First-principles data

Q: What does r2SCAN give for a Ga atom (bonded to 5 O at 1.86 to 2.04 Å) in a-Ga2O3 (melt-quench model no. 5, without defects) (remark: such values missed their lab check; a learned potential made the glass)?
A: The ⁷¹Ga C_Q is -12.9 MHz and the EFG asymmetry parameter η is 0.37.

Q: What does r2SCAN give for a Ga atom (bonded to 4 O; 2.52 Å from the defect) at interstitial H (charge +1; as a hydroxyl; nearest metals Ga at 2.5 Å, Ga at 2.6 Å, Ga at 2.8 Å, Ga at 2.9 Å and In at 3.1 Å) in non-crystalline In-Ga oxide of metal composition In:Ga = 1:2 (remark: such values missed their lab check; a learned potential made the glass; includes a lasting rearrangement of the glass)?
A: The ⁷¹Ga C_Q is -15.9 MHz and the EFG asymmetry parameter η is 0.70.

Q: What does LAK on r2SCAN geometries give for a Ga atom (neighbours O at 1.82, 1.84, 1.89 and 1.90 Å; nearest metal Ga at 3.06 Å; 2.35 Å from the defect) at interstitial H (charge +1; as a hydroxyl; nearest metals Ga at 2.4 Å, Ga at 2.5 Å, Ga at 2.7 Å, Ga at 3.1 Å and Ga at 3.4 Å) in non-crystalline Ga-Zn oxide of metal composition Ga:Zn = 5:1 (remark: such values missed their lab check; a learned potential made the glass; includes a lasting rearrangement of the glass)?
A: The ⁷¹Ga C_Q is 16.5 MHz and the EFG asymmetry parameter η is 0.79.

Q: What does HSE06 on r2SCAN geometries give for a Ga atom (bonded to 4 O at 1.84 to 1.92 Å) in amorphous multicomponent oxide with In, Ga and Zn cations in a mole ratio of 1:4:1 (melt-quench model no. 5, without defects) (remark: such values missed their lab check; a learned potential made the glass)?
A: The ⁷¹Ga C_Q is 23.8 MHz.

Task: estimate the r2SCAN result for a Ga atom (bonded to 4 O; 3.46 Å from the defect) at an O vacancy holding one H (charge +1; as H on metal; the missing O was bonded to 2 Ga and 2 Zn; nearest metals Zn at 1.9 Å, Ga at 1.9 Å, Zn at 2.4 Å, Ga at 2.4 Å and Zn at 3.4 Å) in non-crystalline Ga-Zn oxide of metal composition Ga:Zn = 2:1 (remark: such values missed their lab check; a learned potential made the glass).
Answer: ⁷¹Ga C_Q 13.9 MHz and EFG asymmetry parameter η 0.71

Q: What does r2SCAN give for a Ga atom (with a share of the trapped electrons; neighbours O at 1.88, 1.91 and 2.00 Å; nearest metal Zn at 2.38 Å; 1.34 Å from the defect) at an O vacancy with one H 4.0 Å away (charge -1; as H on metal; the missing O was bonded to 2 Ga and 2 Zn; the metals nearest to the vacant site are Ga at 1.3 Å, Zn at 1.8 Å, Zn at 2.1 Å, Zn at 3.2 Å and Zn at 3.4 Å) in amorphous Ga-Zn oxide (Ga:Zn = 1:1) (remark: such values missed their lab check; a learned potential made the glass; metals trap two of the electrons)?
A: The ⁷¹Ga C_Q is -26.0 MHz and the EFG asymmetry parameter η is 0.55.

Task: estimate the HSE06 on r2SCAN geometries result for a Ga atom (bonded to 4 O at 1.82 to 1.95 Å) in amorphous In-Ga oxide (In:Ga = 1:5) (defect-free, quenched sample 8) (remark: such values missed their lab check; a learned potential made the glass; the sign means little, as η is near 1).
Answer: ⁷¹Ga C_Q 23.3 MHz

Task: estimate the LAK on r2SCAN geometries result for a Ga atom (bonded to 6 O; to 5 O without the defect; 2.48 Å from the defect) at an O vacancy holding two H (charge +2; as one H on metal and a hydroxyl; the missing O was bonded to 2 In and 2 Ga; nearest metals Ga at 1.9 Å, Ga at 2.4 Å, In at 2.5 Å, In at 3.0 Å and In at 3.4 Å) in amorphous In-Ga-Zn oxide (In:Ga:Zn = 2:3:1) (remark: such values missed their lab check; a learned potential made the glass).
Answer: ⁷¹Ga C_Q -10.2 MHz